First-principles data

H_i near the a-HfO2/a-In2O3 interface, distance to interface 1 = 3.4 Å, in a-HfO2, CN(O) = 1 at q = +1, CN(Hf) = 2 at q = -1 by hybrid DFT (HSE06) (remark: one site in one model; one charge is only metastable; not converged with the cell's size; its depth differs with its charge; this method missed its lab check) => thermodynamic charge-state transition energy (+1/-1) measured from the valence band top of amorphous In2O3 3.26 eV, E_CBM(a-In2O3) − ε(+1/-1) -1.23 eV, thermodynamic charge-state transition energy (+1/-1) measured from the valence band top of amorphous HfO2 3.54 eV, E_CBM(a-HfO2) − ε(+1/-1) 2.02 eV